Computed values

pristine copper (111) substrate, surface Cu atom (bonded to 9 Cu, and to Sb of the adsorbate; level with the adsorbate-free surface's top heavy atom) beside reacted SbH3 (split into H2Sb (on Cu) and H (on Cu)), coverage 1.14 per nm²; RPBE ΔSCF on r2SCAN+rVV10 geometries (remark: its lab check passed, but had no case like this; other products may be lower); Cu 2p3/2 core-level binding energy relative to EF (calibrated against one experimental peak) 932.92 eV; Cu 2p3/2 binding energy shift relative to the substrate peak 0.11 eV